* CoBiO3 in No. 62: r²SCAN formation energy per atom -1.21 eV per atom
* AcHg2In in Fm-3m: r²SCAN+rVV10 formation energy per atom -0.55 eV per atom
* AgAlSnSe4 in I-4: r²SCAN formation energy per atom -0.60 eV per atom
* ordered Mg0.2Hg0.8Te in No. 119: r²SCAN+rVV10 formation energy per atom -0.33 eV per atom
* Al2(CN2)3 in R-3c: HSE formation energy per atom -0.42 eV per atom
* ordered Rb0.25Na0.75Ag2 in No. 156: r²SCAN formation energy per atom -0.01 eV per atom
* YCo12B6 in R-3m: r²SCAN formation energy per atom -0.25 eV per atom
* Ga2MgGeN4 in No. 31: HSE formation energy per atom -0.59 eV per atom
* FeSb3P6O24 in No. 146: r²SCAN+U formation energy per atom -2.16 eV per atom
* CdIn2GeAs4 in I-4: r²SCAN+rVV10 formation energy per atom -0.23 eV per atom
* IrHf2N2 in No. 139: r²SCAN formation energy per atom -1.61 eV per atom
* Fe2GdGe2 in No. 139: r²SCAN formation energy per atom -0.45 eV per atom
* spinel Ni2GeO4: r²SCAN formation energy per atom -1.50 eV per atom
* InZnAgSe3 in No. 8: r²SCAN formation energy per atom -0.62 eV per atom
* ordered Sr1.5Ca1.5Ru2O7 in No. 1: r²SCAN formation energy per atom -2.24 eV per atom
* Ti3Zn2O8 in No. 186: r²SCAN+U formation energy per atom -2.78 eV per atom
* Ti4BN2 in No. 63: r²SCAN formation energy per atom -1.41 eV per atom
* GeSiSe3 in No. 14: r²SCAN+D4 formation energy per atom -0.36 eV per atom
* Nb4BaO5F in No. 123: r²SCAN formation energy per atom -2.67 eV per atom
* Ca3NbO6 in Cmc21: r²SCAN formation energy per atom -2.93 eV per atom
* InBa4O in No. 63: vdW-DF-cx formation energy per atom -1.06 eV per atom
* Bi2O6S in No. 14: HSE formation energy per atom -1.30 eV per atom
* Ge2Te3 in No. 162: r²SCAN+U+rVV10 formation energy per atom -0.04 eV per atom
* CaB2C6 in No. 191: rev-vdW-DF2 formation energy per atom -0.19 eV per atom